Crystal, Symmetry, Method, Result
tetragonal Li2Cd3S4, "P4_2/nmc, no. 137", r2SCAN+rVV10, ρ_calc 4.05 g/cc; cohesion energy 3.17 eV/atom
monoclinic MnTiN2, "P2/c, no. 13", r2SCAN, ρ_calc 5.42 g/cc; E_compound − E_competing phases 71 meV/atom; cohesion energy 5.57 eV/atom; N(EF) 0.06 per eV per atom
tetragonal Ni2Sn, "P4/nmm, no. 129", r2SCAN, ρ_calc 9.21 g/cc; E_compound − E_competing phases 91 meV/atom
rhombohedral Nb6Co3NiSi2, "R-3m, no. 166", r2SCAN, ρ_calc 8.15 g/cc; E_compound − E_competing phases 73 meV/atom; cohesion energy 5.92 eV/atom; N(EF) 0.86 per eV per atom
triclinic Bi4Nb3O12Cl3, "P1, no. 1", r2SCAN+D4, ρ_calc 6.67 g/cc
monoclinic Ca7Ti8TcO24, "Pm, no. 6", r2SCAN, ρ_calc 4.26 g/cc; E_compound − E_competing phases 61 meV/atom; cohesion energy 6.43 eV/atom
Pd3Pt3Sn2Si, P-62m, r2SCAN, ρ_calc 13.22 g/cc; cohesion energy 5.10 eV/atom; N(EF) 0.18 per eV per atom
orthorhombic Sr3Pt2O7, "Cmc2_1, no. 36", r2SCAN, ρ_calc 7.87 g/cc; E_compound − E_competing phases 30 meV/atom; cohesion energy 4.98 eV/atom